Simulation summary

compound	system	method	remark	segregation energy from the film's middle (negative if favorable) [eV per Lu]
vacuum-separated ZrO2 (100) slab containing 6 cation planes and constructed from the non-centrosymmetric orthorhombic structure (space group Pca2_1)	polar c axis, 1×2 surface cell (51 Å²), unpassivated, 2 Lu_Zr + 1 V_O per cell, Lu in the subsurface (second) cation layer	r²SCAN on r²SCAN+rVV10 geometries	the same calculation in r2SCAN+rVV10 missed its lab check; the doped film is only metastable; the doped film is only metastable with the dopants in the middle; includes a rearrangement of a face with the dopants in the middle	-0.077